DFT results

We ran PBEsol on Lu substituting for U in UFeC2 (space group P4/nmm) (1 in 8) and found that its electronic density of states near the Fermi level (within about 0.4 eV) is 1.148 states/eV per atom.
We ran r²SCAN on CuIn (space group I4/m) and found that its electronic density of states near the Fermi level (within about 0.4 eV) is 0.344 states/eV per atom.
We ran HSE06 on MgIn₅Se₈ (space group No. 119) and found that its electronic density of states near the Fermi level (within about 0.4 eV) is 0.196 states/eV per atom.
We ran optB88-vdW on 1T-PtSe₂ (space group No. 164) and found that its electronic density of states near the Fermi level (within about 0.4 eV) is 0.243 states/eV per atom.
When Zr₄CuC₂ (space group No. 63) is calculated with r2SCAN+SOC, the electronic density of states near the Fermi level (within about 0.4 eV) is 0.577 states/eV per atom.
We ran LDA on TaVPt6 (space group P4/mmm) and found that its electronic density of states near the Fermi level (within about 0.4 eV) is 0.822 states/eV per atom, its spin polarization near the Fermi level is 70.04 % and its maximum site-projected spin moment is 1.815 μ_B.
When a neutral P-on-Ir antisite defect (PIr) in La₂RuIrP₂O₂ (space group No. 115) (supercell size: 32 atoms) is calculated with vdW-DF2, the electronic density of states near the Fermi level (within about 0.4 eV) is 0.204 states/eV per atom.
We ran HSE06 on Ba₂Ga₃Sn (space group No. 25) and found that its electronic density of states near the Fermi level (within about 0.4 eV) is 0.361 states/eV per atom.